DFT results

Cd$_3$V$_2$O$_8$ (Pmc2$_1$); hybrid DFT (HSE06); calculated minimum direct energy gap 4.40 eV; calculated SOC-corrected band gap 4.27 eV
BaTi$_2$O$_5$ (C2); hybrid DFT (HSE06); calculated minimum direct energy gap 4.21 eV
CdZn$_2$Se$_2$S (Cmc2$_1$); hybrid DFT (HSE06); calculated minimum direct energy gap 2.37 eV; calculated SOC-corrected band gap 2.28 eV
Mg$_6$FeO$_8$ (Fm$\bar{3}$m); r2SCAN+U; calculated minimum direct energy gap 2.07 eV
rock-salt MgSe; hybrid DFT (HSE06); calculated minimum direct energy gap 3.61 eV; calculated SOC-corrected band gap 2.53 eV; vs experimental value: MgSe (zinc blende, F-43m): band gap 4.05 eV (300 K)
Na$_2$Mn$_2$C$_{12}$O$_{12}$·2H$_2$O (P2$_1$/c); hybrid DFT (HSE06); calculated minimum direct energy gap 3.86 eV
Na$_2$InAlTe$_4$ (I$\bar{4}$); HSE06+D3; calculated minimum direct energy gap 2.57 eV; calculated SOC-corrected band gap 2.39 eV; density ρ 4.44 g/cc; energy above the convex hull of competing phases 57 meV/atom
NaInTe2 (Ibam), no spin; r2SCAN+rVV10; calculated minimum direct energy gap 1.15 eV
Sb$_2$TeS$_5$ (P2$_1$/m); hybrid DFT (HSE06); calculated minimum direct energy gap 2.36 eV
Ag$_2$CdSiO$_4$ (Pc); hybrid DFT (HSE06); calculated minimum direct energy gap 1.88 eV
RbY$_2$CuS$_4$ (Cmcm); hybrid DFT (HSE06); calculated minimum direct energy gap 2.08 eV; calculated SOC-corrected band gap 1.93 eV
GdAgSe$_2$ (R$\bar{3}$m); hybrid DFT (HSE06); calculated minimum direct energy gap 2.47 eV; calculated SOC-corrected band gap 2.35 eV